First-principles data

With PBEsol, we obtain for the (11-20) face of YNaSSe (R3m) (6.0 Å thin film) an electron affinity χ of 3.02 eV. With HSE06, we obtain for the (001) surface of BaSe3 (Cmcm) (11.7 Å film) an electron affinity χ of 3.54 eV. Calculations on the (110) face of In$_3$Se$_2$S$_2$ (C2/m) (14.8 Å thin film) with r2SCAN+rVV10 yield an electron affinity χ of 5.05 eV. Calculations on a sheet of WMoTeS2Se with PBE0@PBE (remark: doubtful) yield an electron affinity χ of 3.99 eV. Calculations on the (11-20) surface of LaCoPoO6 (P312) (5.2 Å film) with PBEsol+SOC yield an electron affinity χ of 5.56 eV. Calculations on the (010) face of Mg$_2$RaS$_3$ (Immm) (13.0 Å thin film) with HLE16 yield an electron affinity χ of 2.41 eV. Calculations on the (010) face of HgCd$_2$S$_2$Te (Imm2) (12.9 Å thin film) with HSE06 yield an electron affinity χ of 4.17 eV. With HSEsol, we obtain for a two-dimensional crystal of TiHf$_4$SSe$_9$ (Cm) (1-layer) an electron affinity χ of 5.14 eV. With rMS-RPBEl, we obtain for the (11-20) face of Hg$_3$S$_2$Se (P3m1) (8.4 Å thin film) (remark: doubtful: the cells may differ in a second way, such as a distortion that only some of them made, so their differences needn't come from the stated change) an electron affinity χ of 4.52 eV. Calculations on a two-dimensional crystal of GeBiTe$_3$ (P-31m) (4-layer slab) with rMS-RPBEl yield an electron affinity χ of 4.25 eV. With HSE06, we obtain for the (010) face of CdMg$_2$Te$_3$ (Cc) (13.7 Å thin film) an electron affinity χ of 3.37 eV. With HISS, we obtain for the (10-10) surface of AcOH (R-3m) (3.6 Å film) an electron affinity χ of 1.51 eV. Calculations on the (100) face of CdSr$_2$Sb$_2$ (Cmc2$_1$) (7.1 Å thin film) with PBEsol yield an electron affinity χ of 3.59 eV. Calculations on the (010) face of Cd$_2$SrK$_2$O$_4$ (C2/m) (7.4 Å thin film) with r2SCAN+D3(BJ)-ATM yield an electron affinity χ of 2.12 eV. Calculations on the (100) surface of Na2CN2 (C2/m) (9.5 Å film) with LDA yield an electron affinity χ of 2.13 eV. Calculations on the (110) surface of NaBaHgBi (F-43m) (5.7 Å film) with HISS+SOC yield an electron affinity χ of 2.30 eV. With HSEsol, we obtain for the (010) face of HfBa$_2$OS$_3$ (Immm) (7.5 Å thin film) an electron affinity χ of 2.46 eV. With PBEsol+D3(BJ), we obtain for the (110) surface of Zn3S2Se (Cmc21) (3.8 Å film) an electron affinity χ of 3.24 eV. Calculations on the (010) face of indium sulfide (P2$_1$/m) (13.6 Å thin film) with HISS yield an electron affinity χ of 4.16 eV. Calculations on a two-dimensional crystal of Sn$_2$Ti$_2$ZrSe$_{10}$ with HSEsol yield an electron affinity χ of 5.29 eV. Calculations on the (010) surface of CaBi2O4 (Fdd2) (14.9 Å film) with HISS+SOC yield an electron affinity χ of 2.89 eV. Calculations on the (010) surface of AcLaS4 (Cm) (7.7 Å film) with r2SCAN yield an electron affinity χ of 2.76 eV. With PBEsol, we obtain for the (100) face of SrBaSi (Pnma) (8.4 Å thin film) an electron affinity χ of 1.85 eV. Calculations on the (100) face of SnMgNa$_2$Se$_4$ (I-4) (6.9 Å thin film) with HSE06 yield an electron affinity χ of 3.62 eV.